Simulation summary

When a freestanding [010]-oriented nanowire, 1.33 nm in diameter, of IrSi [Pnma] (32 atoms per repeat, as Ir16Si16, 300 K, current along the wire, by projection on atomic spheres) is calculated with r2SCAN, the ballistic conductance projected onto the under-coordinated atoms, normalised to the total is 66.0 %.